Calculated properties

Task: estimate the vdW-DF2 result for SiH3(NiPr2) adsorbed on bare Cu(100) (coverage 0.99 per nm², intact) (remark: at best metastable, as a reacted form is lower in r2SCAN+rVV10).
Answer: shortest bond from adsorbate H to surface Cu 1.87 Å